Computed values

Formula  Symmetry  Case  Method  Remark  Result  measured
Ba3PtO4  I4/mmm  -  PET-OMat-S+D3(BJ) (machine-learned potential)  without LO-TO splitting  highest zone-center phonon frequency 610 cm⁻¹  -
YPtAuAg  F222  -  MACE-MPA-0 (machine-learned potential)  doubtful: it relaxed to a cell whose proportions differ from the given one's by over 8%  volume 19.5 Å³ per atom  -
CdHfO3  Cmcm  on the lattice of CaHfO3  HSE  -  lowest optical phonon at the zone centre (negative if imaginary) 36.94 cm⁻¹  -
In4NAs3  Amm2  -  r²SCAN  -  volume 24.8 Å³ per atom  -
ReTiB2  Amm2  -  GGA-PBEsol  -  bulk modulus 309 GPa  -
GaScSeTe2  R-3m  -  rVV10  -  density of states within about 0.2 eV of the Fermi level 0.503 states/eV per atom  -
KMg2Cd2Bi3  R-3m  -  r²SCAN+D4+SOC  -  volume 32.1 Å³ per atom  -
Nb8In  Fmmm  -  r²SCAN  -  lowest optical phonon at the zone centre (negative if imaginary) 81.41 cm⁻¹  -
La2O2Te  I4/mmm  -  r²SCAN  without LO-TO splitting  highest zone-center phonon frequency 416 cm⁻¹  -
PdCu4Sb  F-43m  +1.12% shear strain between [001] and [110]  HSE  -  density of states within about 0.2 eV of the Fermi level 0.349 states/eV per atom; energy relative to the unstrained cell 0.270 meV/atom; shear stress 0.548 GPa  -
ZrSiO4  I-4m2  -  HSE06+BSE  -  binding energy of the lowest direct exciton 1.605 eV; energy of the lowest bright exciton 4.964 eV; refractive index at 589 nm with excitons 1.618  ZrSiO4 (zircon, I41/amd): refractive index = 1.96 (at 589 nm, average over directions)
Ba3HfTi2P6  C2/m  -  r²SCAN  -  density of states within about 0.4 eV of the Fermi level 0.231 states/eV per atom; highest zone-centre vibration of the computed cell 323.5 cm⁻¹; energy of mixing from BaTiP2 and BaHfP2 in the R-3m structure 7.910 meV/atom  -